DFT results

crystal & symmetry & case & method & remark & result & experiment \\
\hline
Mo1 O5 Zn2 & C2 & - & r2SCAN meta-GGA & - & calculated minimum direct band gap 2.249 eV & - \\
Cr1 N5 Ti3 V1 & R3m & - & optB86b-vdW & doubtful: it includes the strain energy of another functional's geometry & formation energy per atom -1.5 eV per atom & - \\
Li2 Mg1 S4 Si1 & Ama2 & - & r2SCAN meta-GGA & - & calculated energy gap 0.2 eV & - \\
ScPb2TaO6 & I4/m & - & HSE06 hybrid DFT & - & calculated energy gap 3.4 eV & - \\
tetragonal TiIr & - & uniaxial strain ε = -0.8% along [001] & OFR2 & - & calculated energy gap 0.0 eV & unstrained TiIr (phase not stated): band gap 0 eV (a metal, no gap) \\
Fe3 Mn3 Ni1 Pd1 & Cmcm & - & MS-B86bl & - & calculated energy gap 0.0 eV & - \\
Sb2 Si1 Zn1 & Pna2$_1$ & - & TM & - & calculated energy gap 0.5 eV & - \\
beta-PbO & Pbcm & - & r2SCAN+D3(BJ) & - & compression modulus 28 GPa & bulk modulus 23 GPa (massicot (β-PbO), 298 K, isothermal) \\
2H-TaTe$_2$ & - & - & PET-OMat-S (machine-learned potential) & doubtful: it includes the strain energy of another functional's geometry & formation energy per atom -0.3 eV per atom & - \\
Al4N3P & Amm2 & - & PET-OMat-S (machine-learned potential) & - & mean atomic volume 13 Å³ per atom & - \\
Cu1 P2 Si1 & I$\bar{4}$2d & - & r2SCAN-L & doubtful: it includes the strain energy of another functional's geometry & formation energy per atom -0.2 eV per atom & - \\
Cr1 Cu5 & Cmmm & - & PBEsol+DMFT & - & calculated energy gap 0.0 eV & - \\
HfS2 & - & sheet & DFT (PBEsol) & - & IP 6.3 eV & - \\
Al2 Ni1 S4 & C2/m & - & PET-OMat-S (machine-learned potential) & not the ground state; without LO-TO splitting & highest-frequency Γ mode without LO–TO splitting 399 cm^-1 & - \\
Au3 Pd4 & I4/mmm & - & DFT (PBEsol) & - & electronic density of states near the Fermi level (within about 0.2 eV) 1.012 states/eV per atom & - \\
Co2 Cu4 Ni5 & Cm & - & HSE06 hybrid DFT & doubtful: it includes the strain energy of another functional's geometry & formation energy per atom 0.0 eV per atom & - \\
Ge1 Hf2 Si2 V1 & Cmmm & - & HSE06 hybrid DFT & - & calculated energy gap 0.0 eV & - \\
Cl6 Mg1 Mn2 & C2/m & - & rVV10 & not the ground state & lowest zone-center optical phonon frequency (negative if imaginary) 57.78 cm^-1 & - \\
Br1 N3 Pb1 & P2$_1$/m & - & LAK & - & calculated energy gap 3.4 eV & - \\
ordered WSe$_{1.5}$Te$_{0.5}$ & R3m & - & rVV10 & - & calculated energy gap 0.8 eV & - \\
Ni3 Pt1 Ta8 & I4/m & - & EAM (force field) & - & v$_t$ (polycrystal) 1.815 km/s; Debye temperature from elastic constants 241.4 K & - \\
YTiTaO6 & P-31c & - & rSCAN & - & formation energy per atom -3.5 eV per atom & - \\
In1 O1 Sm3 & Pm$\bar{3}$m & - & r2SCAN meta-GGA & - & mean atomic volume 25 Å³ per atom & - \\
Ge3 Mn1 S2 Te2 & R$\bar{3}$m & - & DFT (PBEsol) & - & mean atomic volume 22 Å³ per atom & - \\
Pb2MgSnS4 & R-3m & - & optB86b-vdW & doubtful: it includes the strain energy of another functional's geometry & formation energy per atom -0.8 eV per atom & - \\
TiVCo4 & F-43m & - & r2SCAN meta-GGA & - & net spin moment 1.2 μB/atom & - \\
Nb1 O8 V1 Zr2 & Cmm2 & - & SCAN & - & electronic density of states near the Fermi level (within about 0.4 eV) 0.244 states/eV per atom; spin polarisation near the Fermi level 99.99 %; highest spin magnetic moment among all atomic sites 1.800 Bohr magnetons & - \\
La3Si2 & P4/mbm & - & HSE06 hybrid DFT & - & formation energy per atom -0.7 eV per atom & - \\
As1 Cu5 Mn1 & P4/mmm & at a pressure of 20 GPa & DFT (PBEsol) & - & electronic density of states near the Fermi level (within about 0.2 eV) 0.530 states/eV per atom; spin polarisation near the Fermi level -29.38 %; highest spin magnetic moment among all atomic sites 3.328 Bohr magnetons & - \\
Hf1 S1 Te1 & R$\bar{3}$m & - & PET-MAD-S 1.6 (machine-learned potential) & doubtful: it includes the strain energy of another functional's geometry & formation energy per atom -1.4 eV per atom & - \\
Ni2Pd5 & C2/m & - & EAM (force field) & without LO-TO splitting & highest-frequency Γ mode without LO–TO splitting 220 cm^-1 & - \\
H1 K1 Sn1 & P2$_1$/m & - & BEEF-vdW & - & lowest zone-center optical phonon frequency (negative if imaginary) 70.17 cm^-1 & - \\